Computed values

Al₃Ru₂ (space group I4/mmm), isolated 0.65 nm thick (110) slab, 3-atomic-layer-thick film / r²SCAN (remark: not checked against measurements) / excess energy over the bulk crystal (0 K) 0.572 eV/atom / excess energy per nominal surface area (0 K) 2.21 J/m²
hafnium disilicide (space group Cmcm), isolated 0.97 nm thick (010) slab, 6 atomic layers thick, Si surface and Hf subsurface layers on each side, 2.10 Å apart before relaxation / RPBE on rescaled r²SCAN geometries (remark: not checked against measurements) / excess energy over the bulk crystal (0 K, surplus atoms referred to diamond Si) 0.360 eV/atom / excess energy per nominal surface area (0 K, surplus atoms referred to diamond Si) 1.70 J/m²